First-principles data

Cu9Ag (space group P4/m)
functional: HSE06
density of states within about 0.4 eV of the Fermi energy: 0.222 states/eV per atom

Ti4Ru5Si (space group P4/mmm), neutral Si-on-Ru antisite (site 3 of 3), 40-atom cell
functional: r2SCAN+SOC
density of states within about 0.4 eV of the Fermi energy: 0.343 states/eV per atom